DFT results

Within ωB97M-V//r2SCAN+rVV10 with a CCSD(T) cluster correction, the etch step (*O)2(*S)SiF + HF(g) → (*O)(*S)SiF2 + *OH (HF breaking the Si-O back bond; S in place of one of the site's O neighbours) on α-cristobalite SiO2(101) with 4.9 single silanols per nm² (1.63 nm² cell) (remark: r2SCAN+rVV10 missed its lab check on barriers) is found to have an activation barrier (from the adsorbed state) of 1.79 eV, a transition-state energy (relative to the separated reactants) of 1.16 eV and a reverse barrier of 0.99 eV.
The reaction BH2* → BH* + H* (decomposition of an adsorbed fragment; the group's H moves to a surface Si atom that is three or more bonds from its site, and its B atom bonds to a surface Si atom that is two bonds from its site) at the two atoms of one dimer (Si-BH2 and Si-H) on Si(001)-(2×1) with no spectator adsorbates around the reaction site (A = 2.36 nm² per surface cell) was studied in r2SCAN+rVV10 (remark: this method missed its lab check on barriers; a bare dimer is flat rather than buckled in some state; a spin crossing wasn't calculated; a structure isn't fully relaxed; its electronic state is in doubt; the surface rearranged as it relaxed), where its activation barrier equals 1.74 eV and its reverse barrier equals 2.34 eV.